Computed values

crystal & symmetry & method & result \\
\hline
monoclinic C₃H₅NO₃ & P2₁/c & r2SCAN+rVV10 shifted to the HSE06 gap & static refractive index n(0) 1.61; ε∞ 2.60; index of refraction at 589 nm 1.63; Δn (long-wavelength limit) 0.178; 589 nm birefringence 0.190; Vd 53 \\
triclinic C₈H₅BrN₂S & P1̄ & r2SCAN+rVV10 & effective electron mass at 9° to the a direction 1.8 m₀; electron effective mass m* along a direction tilted 16° from the reciprocal axis b* 8.2 m₀; electron effective mass at 10° from the normal to the ab plane 16 m₀ \\